Crystal  Space group  Theory  Remark  Computed band-gap energy [eV]
ScInPo2  R-3m  r2SCAN+rVV10  -  0.0
PtSnTe4  P2/m  hybrid DFT (HSE06)  -  0.0
Pd3InO6  Cmmm  DFT (r2SCAN)  -  0.0
Ba2CuZnCr2F14  C2/c, #15  r2SCAN+U  -  2.3
Zr2Si2SeS  P4mm, #99  hybrid DFT (HSE06)  -  0.0
CaRhZnSi2  I-4m2, #119  DFT (r2SCAN)  -  0.0
Cs2SeS4  C2/m, #12  hybrid DFT (HSE06)  -  2.2
Dy5B2C5  P4/ncc, #130  DFT (r2SCAN)  4f levels left out  0.0